Computed values

N dangling bond (backed by two Si) with added H near the interface of SiO2 on Si3N4 (model 2), 5.1 angstroms inside the Si3N4 (amorphous) from interface 1
functional: HISS
remark: one site in one model; shallow levels aren't counted; a lower structure may be missing
stable charge across the gap of amorphous Si3N4: 0.00 e